At the rev-vdW-DF2 level, the reaction Ni(CH2CHCH2)Cp(g) + 4 SiH3Cl(g) → NiSi2(s) + CpH(g) + CH3CHCH2(g) + 2 SiCl2(g) + 5 H2(g) (remark: this method missed its lab check, putting depositions too far uphill) shows an electronic reaction energy of 0.21 eV, a reaction free energy with each gas at 1 bar (200 °C) of -2.27 eV, a reaction free energy with each gas at 1 bar (300 °C) of -2.75 eV and a reaction free energy with each gas at 1 bar (400 °C) of -3.24 eV.
At the optB88-vdW//rev-vdW-DF2 level, the reaction RhCp(CO)2(g) + 5 NH3(g) → Rh(s) + 5 HCN(g) + 2 CO(g) + 15/2 H2(g) (remark: this method missed its lab check, putting depositions too far uphill) shows an electronic reaction energy of 10.78 eV, a reaction free energy with each gas at 1 bar (200 °C) of 3.47 eV, a reaction free energy with each gas at 1 bar (300 °C) of 2.33 eV and a reaction free energy with each gas at 1 bar (400 °C) of 1.18 eV.
According to RPBE//rev-vdW-DF2, the reaction MoF6(g) + 3 HCOOH(g) → Mo(s) + 3 CO2(g) + 6 HF(g) (remark: this method missed its lab check, putting depositions too far uphill) has an electronic reaction energy of 0.79 eV, a reaction free energy with each gas at 1 bar (200 °C) of -2.56 eV, a reaction free energy with each gas at 1 bar (300 °C) of -3.21 eV and a reaction free energy with each gas at 1 bar (400 °C) of -3.87 eV.
At the r2SCAN+rVV10//rev-vdW-DF2 level, the reaction 2 Ru(tmm)(CO)3(g) + 7 SiH2Cl2(g) → Ru2Si3(s) + 4 SiCl2(g) + 4 C2H2(g) + 6 CO(g) + 6 H2(g) + 6 HCl(g) (tmm: trimethylenemethane) (remark: this method missed its lab check, putting depositions too far uphill) shows an electronic reaction energy of 23.29 eV, a reaction free energy with each gas at 1 bar (200 °C) of 10.46 eV, a reaction free energy with each gas at 1 bar (300 °C) of 8.10 eV and a reaction free energy with each gas at 1 bar (400 °C) of 5.74 eV.
At the r2SCAN+rVV10//rev-vdW-DF2 level, the reaction Ru(EtCp)2(g) + 5/2 (CH3)3CNH2(g) → Ru(s) + 43/4 C2H4(g) + 5/2 HCN(g) (remark: this method missed its lab check, putting depositions too far uphill) shows an electronic reaction energy of 13.91 eV, a reaction free energy with each gas at 1 bar (200 °C) of 5.09 eV, a reaction free energy with each gas at 1 bar (300 °C) of 3.47 eV and a reaction free energy with each gas at 1 bar (400 °C) of 1.86 eV.
According to rev-vdW-DF2, the reaction Ti(CH3)Cl3(g) + 2 SiCl4(g) + 6 H2(g) → TiSi2(s) + CH4(g) + 11 HCl(g) (remark: this method missed its lab check, putting depositions too far uphill) has an electronic reaction energy of 7.16 eV, a reaction free energy with each gas at 1 bar (200 °C) of 5.14 eV, a reaction free energy with each gas at 1 bar (300 °C) of 4.69 eV and a reaction free energy with each gas at 1 bar (400 °C) of 4.25 eV.
According to rev-vdW-DF2, the reaction IrCp(CO)2(g) + 1/2 H2(g) → Ir(s) + CpH(g) + 2 CO(g) (remark: this method missed its lab check, putting depositions too far uphill) has an electronic reaction energy of 1.17 eV, a reaction free energy with each gas at 1 bar (200 °C) of 0.04 eV, a reaction free energy with each gas at 1 bar (300 °C) of -0.18 eV and a reaction free energy with each gas at 1 bar (400 °C) of -0.40 eV.
At the rev-vdW-DF2 level, the reaction Ta(N(CH3)2)5(g) + Si2H6(g) → TaSi2(s) + 5 CH3NCH2(g) + 11/2 H2(g) (remark: this method missed its lab check, putting depositions too far uphill) shows an electronic reaction energy of 5.12 eV, a reaction free energy with each gas at 1 bar (200 °C) of -1.52 eV, a reaction free energy with each gas at 1 bar (300 °C) of -2.69 eV and a reaction free energy with each gas at 1 bar (400 °C) of -3.88 eV.
At the RPBE//rev-vdW-DF2 level, the reaction Mo((CH3)3CN)2(N(CH3)2)2(g) + 4 SiH3Cl(g) → MoSi2(s) + 2 CH3C(CH2)CH3(g) + 2 CH3NCH2(g) + 2 SiCl2(g) + 8 H2(g) + N2(g) (remark: this method missed its lab check, putting depositions too far uphill) shows an electronic reaction energy of 3.78 eV, a reaction free energy with each gas at 1 bar (200 °C) of -3.61 eV, a reaction free energy with each gas at 1 bar (300 °C) of -4.93 eV and a reaction free energy with each gas at 1 bar (400 °C) of -6.27 eV.
According to optB88-vdW//rev-vdW-DF2, the reaction 1/2 Co2(CO)8(g) + Si2H6(g) → CoSi2(s) + 4 CO(g) + 3 H2(g) (remark: this method missed its lab check, putting depositions too far uphill) has an electronic reaction energy of 1.53 eV, a reaction free energy with each gas at 1 bar (200 °C) of -2.10 eV, a reaction free energy with each gas at 1 bar (300 °C) of -2.78 eV and a reaction free energy with each gas at 1 bar (400 °C) of -3.46 eV.